DFT-LDA predicts that gallium(III) antimonide (+2% biaxial strain in the (001) plane) has an energy difference ΔE with respect to the unstrained lattice of 5.700 meV per atom and a direction-averaged in-plane stress σ_ip (positive for tension) of 1.606 GPa.